DFT results

When interstitial W at the ⟨100⟩ edge dislocation in W (Im-3m) (Burgers vector ⟨100⟩, line along ⟨011⟩, glide plane (011), one defect per 8.9 Å of line) is calculated with PBEsol, the distance of its best site from the core's centre is 1.3 Å and the excess Voronoi volume of its best site in the clean core is 11.6 %.